Computed values

| compound | symmetry | case | method | CBM effective mass [mₑ] |
|---|---|---|---|---|
| Mg2GeSiN4 | Pc | +4.5% shear strain between [100] and [010] | DFT (PBEsol) | 0.30 |